Computed values

[r²SCAN] Pt2Si (space group P31m), Li substituting for Si (9-fold site), 1 in 9: density of states within about 0.4 eV of the Fermi level = 0.300 states/eV per atom